Simulation summary

formula  space group  case  functional  closest separation of the Sn atom pair [Å]
triclinic Ag5SnP2Se8  P1, no. 1  distant dopant pair  PBEsol  5.103
triclinic Sn2Pb19S15Se6  P1, no. 1  two dopants in close proximity  PBEsol  4.102
triclinic Ga5SnP2As2Sb2  P1, no. 1  two dopants in close proximity  r2SCAN  3.706
triclinic Mg19Sn2In3 intermetallic  P1, no. 1  middle impurity pair  r2SCAN  4.406
rhombohedral Ag8Al7Sn intermetallic  R-3m, no. 166  middle impurity pair  r2SCAN  4.065
triclinic Zr7SnNb2C4N6  P1, no. 1  two dopants in close proximity  PBEsol  3.221
Mg5Pt20Zn13Sn2  I4  close pair  r2SCAN  3.603